DFT results

[hybrid DFT (HSE06)] Co2FeSi in Fm-3m, Ru substituting for Co, 1 in 16 (remark: doubtful): net spin magnetisation per cell = 47 μB
[AM05] WCr4Al in F-43m, cubic, neutral Vac(W), 24-atom cell: DOS within ~0.4 eV of EF = 0.826 states/eV per atom
[optB88-vdW] Mg2Zn3Al2 (100) in C2/m, monoclinic, 9.1 Å film: E_vac − EF = 4.1 eV
[hybrid DFT (HSE06)] Cd4S3Te in Cm, monoclinic: calculated energy gap = 1.3 eV
[PET-OMAD-S (machine-learned potential)] Ru4CuAl5 in P4/mmm, tetragonal: heat of formation = -0.6 eV atom⁻¹
[revTPSS] Sn2GeSi in P63mc, hexagonal, neutral Si(Sn) (next to 1 Si and 3 Sn), 32-atom cell: DOS within ~0.4 eV of EF = 0.214 states/eV per atom
[DFT-PBEsol] MgGd3O in R-3m, rhombohedral, Li(Mg), 1 in 6: DOS within ~0.4 eV of EF = 1.256 states/eV per atom, net spin magnetisation per cell = 0.081 μB, largest atomic spin magnetic moment = 6.988 μB
[HSEsol] CuTiO3 in P-1, triclinic, N(O) (site 3 of 3), 1 in 18 (remark: doubtful): calculated widest DOS gap near the Fermi level EF = 1.693 eV
[DFT (r2SCAN)] La4Rh3 in I-43d, neutral Rh vacancy, 28-atom cell: mean outward displacement of first-shell atoms from the defect site = 0.021 angstrom, maximum change in position of a host atom = 0.127 angstrom
[DFT-PBEsol] Ni6SnSe2 (100) in I4mm, tetragonal, 7.3 Å film: E_vac − EF = 4.7 eV
[DFT (r2SCAN)] LuH2O2Cl in Pnma, orthorhombic, S(Cl), 1 in 8: calculated widest DOS gap near the Fermi level EF = 3.360 eV, calculated HOMO-LUMO energy gap ΔEHL = 0.877 eV
[HSEsol] Ti3FeAl3Si2 in P31m, trigonal: DOS within ~0.4 eV of EF = 0.491 states/eV per atom
[hybrid DFT (HSE06)] Mn6Rh5Pd in Cmmm, (010) surface, 6.4 Å film: DOS within ~0.2 eV of EF = 0.386 states/eV per atom, DOS spin polarization near EF = -29.95 %, largest atomic spin magnetic moment = 4.413 μB
[hybrid DFT (HSE06)] Sn5Ge5Si6 in P3m1, In substituting for Ge (site 5 of 5), 1 in 15: calculated widest DOS gap near the Fermi level EF = 0.272 eV, calculated HOMO-LUMO energy gap ΔEHL = 0.000 eV
[DFT (LDA)] Na3TaS4 in I-42m, tetragonal, Mg(Na) (site 1 of 2), 1 in 15: calculated widest DOS gap near the Fermi level EF = 2.449 eV, calculated HOMO-LUMO energy gap ΔEHL = 0.000 eV
[Stillinger-Weber (force field)] CdZn3STe3 in Amm2, orthorhombic: volume per atom = 27 Å³/atom
[HSEsol] Sc6Zn5Sn (010) in Cmmm, orthorhombic, 14.2 Å film: DOS within ~0.2 eV of EF = 0.766 states/eV per atom
[DFT-PBEsol] AgAu3Sn4Sb4 in P-43m, cubic: volume per atom = 25 Å³/atom
[DFT (r2SCAN)] Ag2Zn2TeO6 in C2/m, monoclinic: average electron effective mass = 0.45 m0
[hybrid DFT (HSE06)] KBiSSe in R3m, rhombohedral (remark: doubtful): hole effective mass mh* harmonically averaged over directions = 1.531 m0
[PET-OMat-S (machine-learned potential)] Nb5Ru6Pd in Immm, orthorhombic: bulk modulus B0 = 225 GPa
[DFT (r2SCAN)] NaRuBi2O6 (001) in P21/c, monoclinic, 16.0 Å film (remark: not the ground state): largest atomic spin magnetic moment = 1.715 μB
[MACE-MPA-0 (machine-learned potential)] MgBeZnTe3 in P3m1, (11-20) surface, 10.6 Å film: specific surface energy = 0.2 J m⁻²
[BEEF-vdW] Nb8Ni (100) in I4/mmm, tetragonal, 19.1 Å film: DOS within ~0.2 eV of EF = 1.094 states/eV per atom